copper titanium sulfide (Cu4TiS4) (I-42m, tetragonal) by r2SCANh → formation energy -0.8 eV/atom
Sc16Ge15VO56 (R-3m, rhombohedral) by r2SCAN meta-GGA (remark: the magnetic order is undecided) → magnetic moment 0.0 μB/atom
Zr2NiAl3 intermetallic (R-3m, rhombohedral) by r2SCAN meta-GGA (remark: 59% if the elements aren't told apart) → share of the equilibrium shape on its main form of face 31 %
ZrRhAs (F-43m), (100) surface by r2SCAN meta-GGA → surface energy 1.8 J/m2
lithium silver gallium oxide (LiAg7Ga8O16) (C2/m, monoclinic) by r2SCANh → theoretical band gap 2.1 eV
calcium lanthanum tin oxide (CaLa2SnO6) (R3, rhombohedral), (0001) facet by r2SCAN meta-GGA (remark: may be polar) → surface energy 1.1 J/m2
GdHfRh2 (Fm-3m) by r2SCAN meta-GGA → root-mean-square Fermi velocity 6.15 10⁵ m/s, plasma frequency along a 5.98 eV, plasma frequency along b 5.98 eV, plasma frequency along c 5.98 eV
praseodymium scandium germanide (PrScGe) (I4/mmm, tetragonal) by r2SCAN meta-GGA → volume 25 Å³/atom